{"compound": "3R-MoS₂", "system": "Naᵢ, dopant-favourable growth limit, μ_Na − μ_Na(elemental) = -1.31 eV", "method": "r2SCAN+rVV10 with HSE06 band edges", "remark": "a lower state may be missing; not checked against measurements", "formation energy with Fermi level at valence band top (charge +1) [eV]": 0.10, "formation energy with Fermi level in mid gap [eV]": 0.81}
{"compound": "rutile SnO₂", "system": "Pdᵢ, dopant-favourable growth limit, μ_Pd − μ_Pd(elemental) = 0 eV", "method": "r2SCAN with HSE06 band edges", "remark": "a lower state may be missing; not checked against measurements", "formation energy with Fermi level at valence band top (charge +2) [eV]": -0.37, "formation energy with Fermi level at valence band top (charge +1) [eV]": 1.99, "formation energy with Fermi level in mid gap [eV]": 2.48}
{"compound": "α-SnO", "space_group": "P4/nmm", "system": "Mn on Sn's site, in the growth that favours it most, with chemical potentials relative to the elements of -1.19 eV for Mn and 0 eV for Sn", "method": "r2SCAN+rVV10 with HSE06 band edges", "remark": "an unsure finite-size correction; not checked against measurements", "formation energy with Fermi level at valence band top (charge +1) [eV]": 0.94, "formation energy with Fermi level at valence band top (charge 0) [eV]": 0.72, "formation energy with Fermi level in mid gap [eV]": 0.72}
{"compound": "α-Al₂O₃", "system": "P_O, under the most favourable growth conditions for the dopant, Δμ_P = 0 eV and Δμ_O = -4.52 eV relative to the elemental phases", "method": "r2SCAN with HSE06 band edges", "remark": "an unsure finite-size correction; not checked against measurements", "formation energy with Fermi level at valence band top (charge +7) [eV]": -10.55, "formation energy with Fermi level at valence band top (charge +6) [eV]": -9.18, "formation energy with Fermi level at valence band top (charge +5) [eV]": -9.28, "formation energy with Fermi level at valence band top (charge +4) [eV]": -7.05, "formation energy with Fermi level at valence band top (charge +3) [eV]": -3.89}
{"compound": "GaAs", "system": "Si_Ga, under the most favourable growth conditions for the dopant, Δμ_Si = -0.16 eV and Δμ_Ga = -0.82 eV relative to the elemental phases", "method": "r2SCAN with HSE06 band edges", "remark": "not checked against measurements", "formation energy with Fermi level at valence band top (charge +1) [eV]": -0.33, "formation energy with Fermi level at valence band top (charge -1) [eV]": 3.07, "formation energy with Fermi level in mid gap [eV]": 0.35}
{"compound": "ordered Ge₀.₂₅Si₀.₇₅", "space_group": "P4̄m2", "system": "Nb_Si, at the 2g position of the ordered alloy, a site surrounded by 2 Si and 2 Ge atoms at 2.38 Å on average, under growth where the defect forms most readily, with Nb and Si chemical potentials of -1.6 and 0 eV relative to their elemental values", "method": "r2SCAN with HSE06 band edges", "remark": "the defect may not keep this charge in a larger cell; not checked against measurements", "formation energy with Fermi level at valence band top (charge -2) [eV]": 6.87}
{"compound": "ordered Sc₀.₁₂₅Al₀.₈₇₅N", "space_group": "Cm", "system": "B_N, ordered alloy, Wyckoff position 2a, coordinated by 4 Al at an average distance of 1.94 Å, chemical potentials referenced to the elemental phases", "method": "HSE06", "remark": "not checked against measurements", "formation energy with Fermi level at valence band top (charge -2) [eV]": 12.50}
{"compound": "MgO", "space_group": "Fm-3m", "system": "Cl on O's site, in the growth that favours it most, with chemical potentials relative to the elements of -3.24 eV for Cl and -5.95 eV for O", "method": "r2SCAN with HSE06 band edges", "remark": "not checked against measurements", "formation energy with Fermi level at valence band top (charge +1) [eV]": -1.46, "formation energy with Fermi level in mid gap [eV]": 1.81}
{"compound": "baddeleyite-type HfO₂", "system": "Na_Hf, under the most favourable growth conditions for the dopant, Δμ_Na = -2.29 eV and Δμ_Hf = -9.21 eV relative to the elemental phases", "method": "r2SCAN with HSE06 band edges", "remark": "not checked against measurements", "formation energy with Fermi level at valence band top (charge -1) [eV]": 6.20, "formation energy with Fermi level at valence band top (charge -3) [eV]": 9.08, "formation energy with Fermi level in mid gap [eV]": 0.55}
{"compound": "ferroelectric LiTaO₃", "space_group": "R3c", "system": "W_Li, under the most favourable growth conditions for the dopant, Δμ_W = 0 eV and Δμ_Li = -2.28 eV relative to the elemental phases", "method": "r2SCAN with HSE06 band edges", "remark": "not checked against measurements", "formation energy with Fermi level at valence band top (charge +4) [eV]": -12.70, "formation energy with Fermi level at valence band top (charge +3) [eV]": -9.22, "formation energy with Fermi level at valence band top (charge +2) [eV]": -5.53, "formation energy with Fermi level at valence band top (charge +1) [eV]": -1.35, "formation energy with Fermi level at valence band top (charge 0) [eV]": 3.03, "formation energy with Fermi level at valence band top (charge -1) [eV]": 7.39}
{"compound": "wurtzite aluminum nitride", "system": "substitutional bismuth on the aluminum site, with the pure elements as reservoirs", "method": "HSE06", "remark": "not checked against measurements", "formation energy with Fermi level at valence band top (charge -2) [eV]": 17.50}
{"compound": "FeSi-type RuSi", "system": "I_Si, under the most favourable growth conditions for the dopant, Δμ_I = -1.06 eV and Δμ_Si = -1.32 eV relative to the elemental phases", "method": "r2SCAN with HSE06 band edges", "remark": "an unsure finite-size correction; not checked against measurements", "formation energy with Fermi level at valence band top (charge +3) [eV]": 4.68, "formation energy with Fermi level at valence band top (charge +2) [eV]": 5.03, "formation energy with Fermi level in mid gap [eV]": 5.77}
{"compound": "wurtzite CdSe", "space_group": "P6₃mc", "system": "Co_Cd, under the most favourable growth conditions for the dopant, Δμ_Co = 0 eV and Δμ_Cd = -0.82 eV relative to the elemental phases", "method": "r2SCAN+rVV10 with HSE06 band edges", "remark": "not checked against measurements", "formation energy with Fermi level at valence band top (charge +1) [eV]": 0.21, "formation energy with Fermi level at valence band top (charge 0) [eV]": 0.24, "formation energy with Fermi level at valence band top (charge -1) [eV]": 2.32, "formation energy with Fermi level in mid gap [eV]": 0.24}
{"compound": "orthorhombic SrBi₂Ta₂O₉", "space_group": "Cmc2₁", "system": "Ca_Sr, under the most favourable growth conditions for the dopant, Δμ_Ca = -5.61 eV and Δμ_Sr = -5.53 eV relative to the elemental phases", "method": "r2SCAN with HSE06 band edges", "remark": "not checked against measurements", "formation energy with Fermi level at valence band top (charge 0) [eV]": 0.20, "formation energy with Fermi level in mid gap [eV]": 0.20}
{"compound": "rhombohedral GeTe", "system": "Li_Ge, under the most favourable growth conditions for the dopant, Δμ_Li = -1.77 eV and Δμ_Ge = 0 eV relative to the elemental phases", "method": "r2SCAN+rVV10 with HSE06 band edges", "remark": "not checked against measurements", "formation energy with Fermi level at valence band top (charge -1) [eV]": 0.13, "formation energy with Fermi level in mid gap [eV]": -0.23}
{"compound": "polar orthorhombic ZrO₂", "system": "Pd_Zr, atoms exchanged with reservoirs of the pure elements", "method": "HSE06", "remark": "a hybrid suits this metal reservoir poorly; not checked against measurements", "formation energy with Fermi level at valence band top (charge -2) [eV]": 15.78, "formation energy with Fermi level at valence band top (charge -3) [eV]": 19.46, "formation energy with Fermi level at valence band top (charge -4) [eV]": 23.66}